Computed values

When Mg3Y3Cu2Ga (P-62m) is calculated with HSE06, the density of states within about 0.4 eV of the Fermi level is 0.587 states/eV per atom.
When Pd6Au5Al (Immm) is calculated with HISS, the density of states within about 0.4 eV of the Fermi level is 0.200 states/eV per atom.
We ran r²SCAN+rVV10 on a substitutional lead impurity (Pb_Pt) in Pt (1-in-27 replacement) and found that its density of states within about 0.4 eV of the Fermi level is 1.297 states/eV per atom.
We ran PBEsol on a neutral nitrogen vacancy defect (Vac_N) in Hf4TiCN4 (I4/m) (30-atom host supercell) and found that its density of states within about 0.4 eV of the Fermi level is 0.335 states/eV per atom.
We ran HSE06 on a neutral Hf-on-Ni antisite in HfPtNi4 (F-43m) (24-atom cell) and found that its density of states within about 0.4 eV of the Fermi level is 0.469 states/eV per atom.
We ran HSE12s on Sc3CoAg2 (Cmmm) and found that its density of states within about 0.4 eV of the Fermi level is 0.562 states/eV per atom.
When Hf6N5 (C2/m) is calculated with HSE06, the density of states within about 0.4 eV of the Fermi level is 0.297 states/eV per atom.
We ran PBEsol on Fe5Al8 (I-43m) and found that its density of states within about 0.4 eV of the Fermi level is 0.542 states/eV per atom, its spin polarisation near the Fermi level is -49.41 % and its largest spin moment on one atom is 1.794 μB.
When N substituting for O (next to 1 Fe and 1 Mn) in Sr3MnFeO7 (I4mm) (1 in 28) is calculated with vdW-DF-cx, the density of states within about 0.4 eV of the Fermi level is 0.228 states/eV per atom, the spin polarisation near the Fermi level is 19.01 % and the largest spin moment on one atom is 2.788 μB.
When scandium on the titanium site (Sc_Ti) in TiV5W2 (I4/mmm) (1-in-4 replacement) is calculated with PBEsol, the density of states within about 0.4 eV of the Fermi level is 1.388 states/eV per atom.
When La2Zn4SnGe3 (P-4m2) is calculated with rev-vdW-DF2, the density of states within about 0.4 eV of the Fermi level is 0.426 states/eV per atom.
When a neutral Co vacancy (8-fold site) in Ti2Co4Al3 (P-3m1) (36-atom cell) is calculated with r²SCAN, the density of states within about 0.4 eV of the Fermi level is 0.409 states/eV per atom, the spin polarisation near the Fermi level is 34.08 %, the net spin moment of the cell is 14.85 μB and the largest spin moment on one atom is 1.415 μB.
We ran PBEsol on BaPdSn (P213) and found that its density of states within about 0.4 eV of the Fermi level is 0.375 states/eV per atom.
When Ni substituting for Co in Y2CoAg (P4/mmm) (1 in 8) is calculated with BEEF-vdW, the density of states within about 0.4 eV of the Fermi level is 0.755 states/eV per atom, the spin polarisation near the Fermi level is -2.38 %, the net spin moment of the cell is 3.727 μB and the largest spin moment on one atom is 0.918 μB.
When Ag14InSn (P4/mmm) is calculated with LDA, the density of states within about 0.4 eV of the Fermi level is 0.285 states/eV per atom.
We ran rev-vdW-DF2 on cobalt on the rhodium site (Co_Rh) in Cr2Rh (Fd-3m) (1-in-8 replacement) and found that its density of states within about 0.4 eV of the Fermi level is 0.917 states/eV per atom.
We ran PBEsol on titanium on the tantalum site (Ti_Ta) in TaRuNiCu (Pmmm) (1-in-8 replacement) and found that its density of states within about 0.4 eV of the Fermi level is 0.312 states/eV per atom.
We ran vdW-DF on Ti4ZnAl11 (P4mm) and found that its density of states within about 0.4 eV of the Fermi level is 0.365 states/eV per atom.
We ran r²SCAN on a neutral iridium vacancy defect (Vac_Ir) in IrSn4 (C2/m) (30-atom host supercell) and found that its density of states within about 0.4 eV of the Fermi level is 0.379 states/eV per atom.
We ran HSE06 on molybdenum on the zirconium site (Mo_Zr) in Sr2ZrAlO6 (Fm-3m) (1-in-4 replacement) and found that its density of states within about 0.4 eV of the Fermi level is 0.217 states/eV per atom.
We ran PBEsol on a neutral carbon vacancy defect (Vac_C) (site 2 of 6) in Ta3NbTi2C6 (P3m1) (48-atom host supercell) and found that its density of states within about 0.4 eV of the Fermi level is 0.317 states/eV per atom.
When Sc3Hf3MnTe2 (P-62m) is calculated with rVV10, the density of states within about 0.4 eV of the Fermi level is 0.996 states/eV per atom, the spin polarisation near the Fermi level is -0.11 %, the largest spin moment on one atom is 1.015 μB and the orbital moment of the most magnetic element is -0.023 μB.
When a neutral manganese-on-silicon antisite (Mn_Si) in CrMnCoSi (F-43m) (32-atom host supercell) is calculated with r²SCAN+rVV10 (remark: doubtful: the run may have ended in a false, metastable or unconverged electronic or spin state), the density of states within about 0.4 eV of the Fermi level is 0.415 states/eV per atom, the spin polarisation near the Fermi level is 48.38 %, the net spin moment of the cell is 66.99 μB and the largest spin moment on one atom is 3.645 μB.
When sulfur on the bromine site (S_Br) in WOBr2I2 (C2/m) (1-in-10 replacement) is calculated with N12, the density of states within about 0.4 eV of the Fermi level is 0.331 states/eV per atom.